{"formula": "cubic La2O3", "sg": "Ia-3, cubic", "case": "W interstitial", "xc": "DD-RSH-CAM", "remark": "a lower state may be missing; spin-orbit coupling matters here, and is left out; less sure for a partly filled d or f shell; r2SCAN misplaces the host's 4f levels; a charge may not be stable; the host's gap may be too wide; this method missed its lab check", "transition level above valence band (+2/+1) [eV]": 4.58, "transition level below conduction band (+2/+1) [eV]": 1.64}
{"formula": "corundum (Al2O3)", "case": "vanadium-for-Al substitution, charge +1, spin 1/2, about C1 symmetry, nucleus: V with 6 O at 1.80 to 2.00 Å, part of the defect and with the most spin", "xc": "r2SCAN on HSE06 geometries", "remark": "not checked against measurements", "quadrupole coupling eQVzz/h of ⁵¹V [MHz]": -8.27}
{"formula": "nitrogen on the oxygen site near the SiO2/Si3N4 interface", "case": "a-Si3N4 side, 0.3 Å from interface 2, site with 2 Si nearest neighbors", "xc": "HSE", "remark": "one site in one model; this method missed its lab check", "vertical level above valence band of amorphous Si3N4 (charge 0 to -1) [eV]": 2.61, "relaxation energy after the vertical transition (charge 0 to -1) [eV]": 1.14, "vertical level above valence band of amorphous Si3N4 (charge -1 to 0) [eV]": 0.41, "relaxation energy after the vertical transition (charge -1 to 0) [eV]": 1.06, "mass-weighted displacement ΔQ between the charge states (0/-1) [amu^½ Å]": 1.6}
{"formula": "oxidative addition Rh(CH2CHCH2)(CO)2(g) + GeH4(g) → RhH(CH2CHCH2)(GeH3)(CO)2(g)", "xc": "CCSD(T)//ωB97X-D3(BJ)", "remark": "the same calculation in ωB97M-V missed its lab check on transition metals' reaction enthalpies; a species has a lower, rearranged form", "reaction enthalpy at 298 K [kJ/mol]": -26.5}
{"formula": "am-In2O3", "case": "O atom (neighbours In at 2.16 Å (which has 6 O), In at 2.19 Å (6 O), In at 2.19 Å (4 O), In at 2.35 Å (6 O); 2.59 Å from the defect) at interstitial H (charge -1; as H on metal; nearest metals In at 1.9 Å, In at 2.7 Å, In at 2.9 Å, In at 3.1 Å and In at 3.2 Å)", "xc": "LAK ΔSCF on r2SCAN geometries", "remark": "not checked against measurements; a learned potential made the glass; usually not the lowest form at this charge; without the cell's charged background, about 0.2 eV higher per unit of positive charge", "core-level O 1s binding-energy shift (relative to its element's mean in the defect-free film) [eV]": -0.08}
{"formula": "GeO2 in non-crystalline form", "case": "reaction Ge-O + HBr → Ge-Br + H-O of one molecule with one Ge-O bond, product of attack on a representative 1.74 Å Ge–O bond, attacked Ge initially coordinated by 4 O, leaving O by 2 Ge at 127° to that bond", "xc": "r2SCAN+rVV10", "remark": "a learned potential made the glass; the attacked bond doesn't fully break", "Bader charge of the attacked Ge [e]": 2.35, "Bader charge of the leaving O [e]": -1.26, "Bader charge of the molecule's Br [e]": -0.46, "Bader charge of the transferred H [e]": 0.67}
{"formula": "bismuth interstitial in amorphous Ru50Zr50", "case": "inserted into the largest voids, then relaxed, average over sites", "xc": "r²SCAN", "remark": "this method missed its lab check; a learned potential made the glass; single hops understate the barrier to diffusion", "barrier of the easiest single hop [eV]": 1.24}
{"formula": "one H2 molecule on defect-free suspended single-layer 1H-MoS2", "xc": "HSE06-D3(BJ) on r2SCAN+rVV10 geometries", "remark": "r2SCAN+rVV10 missed its lab check on the few such cases measured", "adsorption energy (in its physisorption well, negative if bound) [eV]": -0.071}
{"formula": "quartz (SiO2)", "sg": "P3221, trigonal", "case": "H interstitial adjacent to a Zr-for-Si substitution, most stable geometry for each charge state", "xc": "DD-r2SCAN", "remark": "not checked against measurements", "lowest principal value of the elastic dipole (positive if it expands the crystal) (charge -1, Fermi level at the valence band top) [eV]": 2.7, "middle principal value of the elastic dipole (positive if it expands the crystal) (charge -1, Fermi level at the valence band top) [eV]": 7.8, "highest principal value of the elastic dipole (positive if it expands the crystal) (charge -1, Fermi level at the valence band top) [eV]": 10.9}
{"formula": "charge-compensated Al/Gd co-doped polar orthorhombic Hf0.5Zr0.5O2 (Pca2_1) with Al on 3.12% and Gd on 3.12% of cation sites and vacancies on 1.56% of O sites", "case": "unstressed, one Hf15Zr15AlGdO63 SQS, +P to −P along the lowest unconstrained path located, 32 f.u. switched", "xc": "r²SCAN", "remark": "not checked against measurements", "switching barrier [meV per formula unit]": 28.3}
{"formula": "tantalum in place of an nickel atom in amorphous Ni55W45", "case": "average over sites", "xc": "RPBE on r2SCAN geometries", "remark": "the same calculation in r2SCAN missed its lab check; a learned potential made the glass; only 1 site gave a value; sites were chosen for an easy hop of the host's atom", "activation energy of the vacancy hop relative to Ni's own (barrier difference less binding) [eV]": -0.81}
{"formula": "an extra Ga atom in amorphous HfO2", "case": "charge +3, Fermi level at mid-gap, mean over cells' lowest sites", "xc": "r2SCAN+rVV10 on r2SCAN geometries", "remark": "not checked against measurements; a learned potential made the glass", "solution energy (against bulk Ga) [eV]": -0.56, "solution energy (against a free Ga atom) [eV]": -3.59}
{"formula": "hexagonal GaN", "case": "Sc-for-Ga substitution adjacent to a Li-for-Ga substitution, charge -1, spin 1/2, about C1 symmetry, nucleus: N with 3 Ga at 1.94 to 1.95 Å and 1 Li at 2.36 Å, with the most spin", "xc": "HSE", "net p spin on the atom (in its PAW sphere) [electrons]": 0.517}
{"formula": "amorphous In-Ga mixed oxide with a molar In-to-Ga ratio of 3:1", "case": "O atom (bonded to 3 In; 2.65 Å from the defect) at interstitial H (charge -1; as a hydroxyl; nearest metals In at 2.3 Å, In at 2.4 Å, In at 2.7 Å, In at 2.9 Å and In at 2.9 Å)", "xc": "LAK on r2SCAN geometries", "remark": "such values missed their lab check; a learned potential made the glass; metals trap two of the electrons, and in HSE06 such forms are almost never as stable as charge +1", "quadrupole coupling C_Q of ¹⁷O [MHz]": 3.34}
{"formula": "polar orthorhombic (Pca21) HfO2 with La on 6.25% of the cation sites and Nb on 6.25% of the cation sites", "case": "on a (001) polar-phase template at +2% epitaxial strain, in its own energetically favored orientation, one Hf28La2Nb2O64 quasirandom configuration", "xc": "HSE06 on r2SCAN+rVV10 geometries", "remark": "not checked against measurements", "highest filled level relative to the polar Pca21 film's (aligned at the anions) [eV]": 0.01, "lowest empty level relative to the polar Pca21 film's (aligned at the anions) [eV]": 0.00}
{"formula": "OH⁻-induced Si–Si cleavage of SiH(SiH3)2-SiH3 in water (cluster model for Si)", "case": "1 extra explicit H2O, 1 M etchant, associative mechanism", "xc": "r2SCAN-D4/SMD//B3LYP-D4", "remark": "this method missed its lab check; with so few waters the separated reactants lie too high, so the etchant seems too reactive", "Gibbs energy of the product complex relative to the separated reactants (25 °C) [kJ/mol]": -64.9}